{"compound": "diopside-type CaMgGe₂O₆", "system": "absolute temperature 300 K", "method": "r2SCAN", "lattice thermal conductivity [W/(m K)]": 4.0, "isotopically pure lattice thermal conductivity [W/(m K)]": 4.0, "lattice thermal conductivity in 100 nm grains [W/(m K)]": 3.2, "lattice thermal diffusivity [mm²/s]": 1.6, "isochoric heat capacity [MJ/(m³ K)]": 2.49, "heat capacity weighted anharmonic linewidth percent of frequency": 2.2}
{"compound": "BiCuS (bismuth copper sulfide)", "space_group": "P1", "system": "electrons in the conduction band", "method": "r²SCAN with spin–orbit coupling", "remark": "The undoped crystal's own electrons and holes change the coefficient by 10 μV/K or more up to 10²⁰ per cm³ at 300 K, up to 10²¹ at 600 K and up to 10²¹ at 900 K, and the second set's often at heavier doping and lower temperature too. Those values, of which some even have their sign reversed, hang on the overlap, and on giving electrons and holes the same relaxation time. r2SCAN can close a real gap. HSE06 gives these bands no gap", "Seebeck coefficient at 900 K (doping 1e+18 per cm³) [μV/K]": -2, "Seebeck coefficient at 900 K (doping 1e+19 per cm³) [μV/K]": -2, "Seebeck coefficient at 900 K (doping 1e+20 per cm³) [μV/K]": -6, "Seebeck coefficient at 900 K (doping 1e+21 per cm³) [μV/K]": -40}
{"compound": "K₂TcCl₆ (potassium technetium chloride)", "space_group": "Fm-3m", "method": "r²SCAN+rVV10 and HSE06", "remark": "has imaginary modes", "electronic permittivity": 3.19, "refractive index": 1.79, "birefringence": 0.000, "reflectance below the gap": 0.080, "electronic polarisability [Å³ per formula unit]": 23.1, "highest polar longitudinal frequency [cm-1]": 366}
{"compound": "Bi6Cr2O15", "space_group": "Ccc2", "method": "r2SCAN", "electron Frohlich coupling": 5.87, "mean longitudinal polar phonon [meV]": 39}
{"compound": "Hf₂GaC (hafnium gallium carbide)", "space_group": "P6₃/mmc", "method": "PBEsol with spin–orbit coupling", "plasma energy [eV]": 4.1, "root mean square Fermi speed [×10⁶ m/s]": 0.61, "coupling weighted logarithmic mean phonon energy [meV]": 16, "coupling weighted root mean square phonon energy [meV]": 28, "lambda times mean square phonon energy [meV²]": 200, "phonon energy below which half of lambda lies [meV]": 16}
{"compound": "AgNiF₅ (silver nickel fluoride)", "space_group": "C2/c", "method": "r²SCAN+U", "remark": "without LO-TO splitting", "highest zone-center phonon frequency [cm⁻¹]": 590}
{"compound": "Mg₅CdO₆ (magnesium cadmium oxide)", "space_group": "C2/m", "system": "absolute temperature 300 K", "method": "r2SCAN", "median free path (heat carriers) [nm]": 43, "median speed (heat carriers) [km/s]": 4.5, "median lifetime (heat carriers) [ps]": 8.5}
{"compound": "β-TeO₂", "space_group": "Pbca", "system": "hole-type charge carriers", "method": "HSE06 with spin–orbit coupling", "Seebeck coefficient at 300 K (doping 1e+18 per cm³) [μV/K]": 504, "Seebeck coefficient at 300 K (doping 1e+19 per cm³) [μV/K]": 308, "Seebeck coefficient at 300 K (doping 1e+20 per cm³) [μV/K]": 132, "Seebeck coefficient at 300 K (doping 1e+21 per cm³) [μV/K]": 33}